subsurface interstitial N under the Al/Ni-terminated NiAl(110) surface, the most weakly bound atom of an adsorbed layer of 5.7 N atoms/nm² (4 per cell), with the others left on the surface, most stable site 2.15 to 4.3 Å deep; RPBE on rescaled rev-vdW-DF2 geometries (remark: the same calculation in rev-vdW-DF2 missed its lab check on pure metals); ΔE vs. N(ads) 0.61 eV
subsurface N_i in Al$_{3}$Ta(110) (Al termination), 4.3 N/nm² adlayer (3 per cell), weakest-bound atom placed in its most stable position 2.15 to 5 Å beneath the surface, all others adsorbed; RPBE on rescaled rev-vdW-DF2 geometries (remark: the same calculation in rev-vdW-DF2 missed its lab check on pure metals); ΔE vs. N(ads) 1.10 eV